Task: estimate the optB88-vdW result for a neutral O vacancy (site 1 of 6) in TaNbO5 (space group C2) (28-atom cell, from the pure elements) (remark: doubtful: it includes the strain energy of another functional's geometry).
Answer: formation energy 6.6 eV

Q: What does BEEF-vdW give for neutral gold on the bismuth site (AuBi) in AuAgBiSe3 (space group P21/m) (vs. pure elements, 24 atoms/cell) (remark: doubtful: it includes the strain energy of another functional's geometry)?
A: The formation energy is 1.2 eV.

Q: What does optB88-vdW give for a neutral vacant arsenic site (VAs) (site 8 of 8) in In3GaAl4As8 (space group Pm) (vs. pure elements, 32 atoms/cell) (remark: doubtful: it includes the strain energy of another functional's geometry)?
A: The formation energy is 2.4 eV.

Task: estimate the r2SCAN+D3(BJ)-ATM+SOC result for neutral phosphorus on the antimony site (PSb) in InGa3P2Sb2 (space group P-4m2) (vs. pure elements, 32 atoms/cell) (remark: doubtful: it includes the strain energy of another functional's geometry).
Answer: formation energy -0.4 eV